NaCu2AsSe4 (P-42m, No. 111)
functional: DFT (PBEsol)
R(589 nm): 32.41 %
n at 589 nm: 2.068
absorption index k at 589 nm: 1.681
n at 193 nm: 1.594
absorption index k at 193 nm: 1.713

Hg2ZnS2Se (I4mm, No. 107), constrained to the Cd2ZnS2Se lattice
functional: DFT (PBEsol)
R(589 nm): 35.24 %
n at 589 nm: 3.748
absorption index k at 589 nm: 0.779
n at 193 nm: 1.133
absorption index k at 193 nm: 1.806

TaW4Mo5 (P4/mmm, No. 123)
functional: MS-PBEl
R(589 nm): 56.06 %
n at 589 nm: 3.607
absorption index k at 589 nm: 3.407
n at 193 nm: 1.042
absorption index k at 193 nm: 3.362

Ga3Al3N4Sb2 (P3m1, No. 156)
functional: DFT (PBEsol)
remark: doubtful
R(589 nm): 64.50 %
n at 589 nm: 1.209
absorption index k at 589 nm: 2.957
absorption index k at 193 nm: 1.600

hexagonal BaF2, external pressure of 8 GPa
functional: HSE06+BSE
R(589 nm): 7.350 %
n at 589 nm: 1.744
n at 193 nm: 2.035
absorption index k at 193 nm: 0.000
experiment: BaF2 (Fm-3m) at ambient pressure: refractive index 1.46 (at 588 nm)

Pb2FeTaO6 (P4/mmm)
functional: rMS-RPBEl
remark: not the ground state
R(589 nm): 25.64 %
n at 589 nm: 3.048
absorption index k at 589 nm: 0.106
n at 193 nm: 1.952
absorption index k at 193 nm: 1.905

ZrNbCN (Pmma, No. 51), biaxial ε∥ = +1%, (001) plane
functional: TM
R(589 nm): 35.97 %
n at 589 nm: 2.480
absorption index k at 589 nm: 1.839
n at 193 nm: 2.077
absorption index k at 193 nm: 2.226

Zr2MoSi2 (P4/mbm, No. 127), [110]–[001] shear strain: +5.4%
functional: TPSS
R(589 nm): 54.65 %
n at 589 nm: 3.719
absorption index k at 589 nm: 3.245
n at 193 nm: 2.229
absorption index k at 193 nm: 2.509

NiSi (Pmmn, No. 59)
functional: DFT-LDA
R(589 nm): 53.52 %
n at 589 nm: 3.455
absorption index k at 589 nm: 3.144
n at 193 nm: 1.757
absorption index k at 193 nm: 2.740
experiment: NiSi (Pnma): refractive index 2.599 (at 619.9 nm, polycrystalline film)

MgHg3S2Se2 (R3m), +2% biaxial strain in the (0001) plane, other dimensions held
functional: DFT (PBEsol)
R(589 nm): 27.89 %
n at 589 nm: 2.999
absorption index k at 589 nm: 0.802
n at 193 nm: 2.111
absorption index k at 193 nm: 1.669

AuCuPdSn (Ama2, No. 40)
functional: DFT (PBEsol)
R(589 nm): 54.62 %
n at 589 nm: 2.482
absorption index k at 589 nm: 3.123
absorption index k at 193 nm: 1.966

Ag2ZnSnSTe3 (Cm, No. 8), biaxial ε∥ = +1%, (001) plane
functional: DFT (PBEsol)
R(589 nm): 28.79 %
n at 589 nm: 3.111
absorption index k at 589 nm: 0.759
n at 193 nm: 1.462
absorption index k at 193 nm: 2.084

SbTeSe3 (P21/m, No. 11), external pressure of 1.5 GPa
functional: DFT (PBEsol)
remark: doubtful: the cell's symmetry or starting geometry may have kept it from a lower structure
R(589 nm): 52.15 %
n at 589 nm: 3.589
absorption index k at 589 nm: 2.990
n at 193 nm: 1.062
absorption index k at 193 nm: 1.709

ZnCu3O4 (Pm-3n)
functional: BEEF-vdW
R(589 nm): 25.32 %
n at 589 nm: 1.991
absorption index k at 589 nm: 1.311
n at 193 nm: 1.505
absorption index k at 193 nm: 1.300

Ca3Sc2O7 (I4/mmm)
functional: DFT (PBEsol)
R(589 nm): 1.628 %
n at 589 nm: 1.169
absorption index k at 589 nm: 0.221
n at 193 nm: 2.229
absorption index k at 193 nm: 1.278

Sc4AlInSi4 (P4/m, No. 83)
functional: r2SCAN meta-GGA
R(589 nm): 52.46 %
n at 589 nm: 3.864
absorption index k at 589 nm: 2.975
n at 193 nm: 1.577
absorption index k at 193 nm: 2.442